Calculated properties

rev-vdW-DF2 predicts that Ru(CH3NC(CH3)NCH2)(Me-amd)(CO)2 adsorbed on Al-terminated RuAl(100) (Me-amd: N,N'-dimethylacetamidinate) (remark: some starts fell apart, so it may be short-lived) has a d_min(Ru–Al), adsorbate Ru to surface Al of 2.83 angstrom, a d_min(C–Al), adsorbate C to surface Al of 2.06 angstrom, a d_min(N–Al), adsorbate N to surface Al of 1.97 angstrom, a longest Ru-N bond length in the adsorbate of 2.28 angstrom, a longest C-N bond length in the adsorbate of 1.53 angstrom and an intra-adsorbate C–C bond length of 1.51 angstrom.
r²SCAN+rVV10 gives Ru(EtCp)2 adsorbed on bare α-Al2O3(0001) (associative (non-dissociative) adsorption at 0.73 nm⁻²) a d_min(Ru_ads-Al_surf) of 2.96 angstrom, a largest change in Ru-C bond length on adsorption of 0.036 angstrom, a largest adsorption-induced change in C-C bond length of -0.014 angstrom and a largest change in C-H bond length on adsorption of 0.011 angstrom.